Calculated properties

## rutile NiF2 (space group P42/mnm)
HSE06 results
theoretical smallest direct gap: 5.993 eV
largest spin moment on one atom: 1.784 μB
experiment: band gap = 9.0 eV, ordered moment = 2 μB (rutile, for Ni)

## calcite-type iron borate (space group R-3c)
PBEsol results
remark: doubtful
electron effective mass: 1.72 electron masses